Computed values

Within r²SCAN+rVV10, polar orthorhombic (Pca21) Hf0.5Zr0.5O2 with Sn on 6.25% of the cation sites ((111) film at -2% biaxial strain, one quasi-random Hf15Zr15Sn2O64 cell) is found to have a mean Born effective charge of Sn of 4.60 e, a mean Born effective charge of Hf of 5.23 e, a mean Born effective charge of Zr of 5.33 e and a mean Born effective charge of O of -2.62 e.